{"formula": "MgCdS2", "sg": "Pmmn", "xc": "DFT-PBEsol", "volume per atom [Å³ per atom]": 18.6}
{"formula": "Ir3ZnGa2", "sg": "P4/mmm", "xc": "DFT-HSE06", "volume per atom [Å³ per atom]": 13.7}
{"formula": "MgSe", "sg": "P2_1/m", "case": "under 1.5 GPa", "xc": "DFT-HSE06", "volume per atom [Å³ per atom]": 23.1}
{"formula": "CoCuW2P4", "sg": "P-3m1", "xc": "SevenNet-0 (machine-learned potential)", "volume per atom [Å³ per atom]": 13.9}
{"formula": "PdNiCuIn", "sg": "I-4m2", "xc": "TPSS", "volume per atom [Å³ per atom]": 14.2}
{"formula": "In2CH2", "sg": "P-3m1", "xc": "DFT-HSE06", "volume per atom [Å³ per atom]": 17.6}
{"formula": "Ca6AlPbO2", "sg": "Fm-3m", "xc": "MACE-MPA-0 (machine-learned potential)", "volume per atom [Å³ per atom]": 23.3}
{"formula": "SiTe2", "sg": "Ibam", "case": "(001) biaxial strain, ε = +1.5%", "xc": "rVV10", "volume per atom [Å³ per atom]": 35.6}
{"formula": "GaSc2In2N5", "sg": "C2/m", "xc": "DFT-PBEsol", "volume per atom [Å³ per atom]": 11.4}
{"formula": "Mg5ZnO6", "sg": "P-3m1", "case": "(0001) biaxial strain, ε = +1.5%", "xc": "rigid-ion Morse (force field)", "volume per atom [Å³ per atom]": 9.6}
{"formula": "Cu2ZnSiS2Te2", "sg": "C2", "case": "(001) biaxial strain, ε = +1.5%", "xc": "vdW-DF-cx", "volume per atom [Å³ per atom]": 22.6}
{"formula": "ordered CdS0.5Te0.5", "sg": "Pmn2_1", "case": "under 1.5 GPa", "xc": "r2SCAN+D3(BJ)+SOC", "volume per atom [Å³ per atom]": 28.6}